compound & space group & case & method & remark & density of states within about 0.4 eV of the Fermi energy [states/eV per atom] \\
\hline
AsCu$_3$S$_2$Se$_2$ & P$\bar{4}$2m & periodic 2/2 multilayer & optB88-vdW & - & 0.431 \\
Cr$_4$In & I4/m & - & AM05 & not the ground state; doubtful & 0.852 \\